First-principles data

Within HSE06-D3(BJ)//r²SCAN+rVV10, the etch step (*N)2(*NH)Si(NH2) + HF(g) + NH3(g) → (*N)2SiF(NH2)···*NH2 + NH3(g) (HF adding across the Si-N back bond (to *NH), with NH3 as the proton's relay) on β-Si3N4(0001) surface with 6.0 NH2 and 6.0 NH groups per nm² (1.50 nm² supercell) (remark: r2SCAN+rVV10 missed its lab check on barriers; a lower path may exist) is found to have an activation energy from the adsorbed state of 1.56 eV, a transition state energy with respect to the separated reactants of 0.37 eV, a reverse activation energy from an intermediate of 0.88 eV and an overall barrier including desorption (largest rise from any state to a later one) of 1.61 eV.